Simulation summary

We ran vdW-DF3-opt1 on orthorhombic Y2ScRh3(100) in Cmmm, no. 65 (9.4 Å film) and found that its theoretical energy gap is 0.00 eV.

We ran PET-OMAD-S (machine-learned potential) on MgCd3S3Se in Cm and found that its VRH shear modulus G is 15.48 GPa, its Young's modulus (Voigt–Reuss–Hill average) is 42.55 GPa, its ν (Hill average) is 0.375, its isotropic aggregate V_P is 4.163 km s⁻¹, its transverse acoustic velocity v_T in polycrystalline form is 1.863 km s⁻¹ and its elastic-constant Debye temperature T_D is 214.0 K.

We ran r²SCAN on cubic CsBH4(110) in F-43m, no. 216 (12.8 Å film) and found that its surface energy γ is 0.19 J/m^2.

We ran r²SCAN on the (110) surface of NaGaO2 in I-42d (7.3 Å film) and found that its surface energy γ is 1.25 J/m^2.

We ran GGA-PBEsol on a film with its surfaces parallel to the (101) planes of Ra2TeH2 (about 8 Å thick (on the ordered crystal's own axes), with F for the outermost H) and found that its separation of the outermost nuclei along the surface normal is 6.779 angstrom and its substituent–host nearest-neighbor distance in the film is 2.608 angstrom.

When tetragonal Mg2TiAu3 in P4/mmm, no. 123 is calculated with LDA, the density of states N(E) averaged over approximately E_F ± 0.2 eV is 0.590 states/eV per atom, the spin polarisation of the electronic states near the Fermi level is 8.42 % and the max. atomic spin moment m_s is 0.653 μ_B.

We ran LDA on hexagonal Y2CuAs2 in P63/mmc, no. 194 (remark: doubtful) and found that its density of states N(E) averaged over approximately E_F ± 0.2 eV is 0.349 states/eV per atom.

When trigonal Co2PtTe6(11-20) in P-31m, no. 162 (6.7 Å film) is calculated with HSE03 (remark: doubtful), the density of states N(E) averaged over approximately E_F ± 0.2 eV is 0.383 states/eV per atom.

When tetragonal MoWFe6Si4 in I4/mmm, no. 139 is calculated with GAM, the volume is 11.0 Å³ per atom.

When orthorhombic HfZrZn4 in Immm, no. 71 is calculated with PET-OMAD-S (machine-learned potential), the frequency of the lowest Γ-point optical mode (negative values denote imaginary frequencies) is 25.96 cm-1.

We ran AM05 on a Li_i⁰ center in stillwellite-type PbBPO5 (24-atom cell, from the pure elements) (remark: doubtful: it includes the strain energy of another functional's geometry) and found that its E_form is 0.65 eV.

When the (100) surface of SrAuBi2 in P4/nmm (7.1 Å film) is calculated with vdW-DF3-opt1, the electron work function is 3.61 eV.

We ran HSE on the (010) surface of Ta5Mo in Cmmm (20.8 Å film) and found that its electron work function is 4.98 eV.

When a Va_Se⁰ center (6-fold site) in orthorhombic BaCaZnSe3 in Cmcm, no. 63 (36-atom cell, from the pure elements) is calculated with LDA (remark: doubtful: it includes the strain energy of another functional's geometry), the E_form is 4.21 eV.

When Ga-III(100) (11.2 Å film) is calculated with OFR2, the electron work function is 4.14 eV. When Ga (α-Ga, Cmce) is measured, the work function is 4.35 eV.

We ran r2SCAN+D3(BJ) on an As_N center in orthorhombic SbN2F5 in Immm, no. 71 (1 in 8) and found that its theoretical max. energy gap near E_F is 2.540 eV and its theoretical E_gap (HOMO-LUMO) is 2.540 eV.